- ordered Hf₀.₅Zr₀.₅Mo₂ (F4̄3m): r2SCAN theoretical density 10.02 g/cm³, formation energy with respect to competing phases 1 meV per atom, cohesive energy Ec 5.91 eV atom⁻¹, electronic DOS g(EF) 0.49 per eV per atom